Computed values

| Crystal | System | Method | Permanent electric dipole moment (μ) [D] |
|---|---|---|---|
| gaseous Rh(acac)(cod) | acac: acetylacetonate, cod: 1,5-cyclooctadiene | ωB97X-D3(BJ) | 0.47 |